HSE06 ΔSCF predicts that a C atom (bonded to 1 H at 1.08 Å, 1 C at 1.55 Å and 2 Si at 1.85 to 1.93 Å; 1.2 Å from the defect's centre; 1.5 Å into the 4H-SiC from the interface at the Si face (0001) of 4H-SiC) at a regular C-C bond with added 2 F (charge 0; 0.4 Å into the 4H-SiC from the interface at the Si face (0001) of 4H-SiC) in a stack of atomistic model 4 of SiO<sub>2</sub> on the basal planes of 4H-SiC (remark: atoms' shifts narrowly missed their lab check; one small model of the interface; a bond of the stack has broken; the named bond stays whole, and another breaks) has a ΔE<sub>B</sub>(C 1s) relative to the same atom in the defect-free system of -0.31 eV. r2SCAN meta-GGA gives an In atom (bonded to 6 O at 2.05 to 2.45 Å) in indium gallium oxide (amorphous, 3 In per 1 Ga) (non-defective cell, melt-quench realization 7) (remark: such values missed their lab check, which had only other elements; a learned potential made the glass) a C_Q (e²qQ/h) of ¹¹⁵In of -228 MHz and a quadrupolar asymmetry parameter η<sub>Q</sub> of 0.08.